DFT results

Cu_Ga with added H near the a-HfO$_2$/a-InGaZnO$_4$ interface, depth in a-InGaZnO$_4$ = 3.1 Å, relative to interface 1 | DFT-HSE06 (remark: one site in one model; not checked against measurements) | H binding energy relative to interstitial H 5.8 Å into a-InGaZnO$_4$, positive if bound, E$_F$ at the VBM of a-InGaZnO$_4$: 0.19 eV | E$_b$(H) referenced to H interstitial 5.8 Å inside a-InGaZnO$_4$, bound > 0, E$_F$ = midgap of a-InGaZnO$_4$: 0.62 eV | E$_{bind}$ (> 0 if bound) relative to interstitial H 5.8 Å into amorphous InGaZnO$_4$, E$_F$ at CBM (a-InGaZnO$_4$): 0.62 eV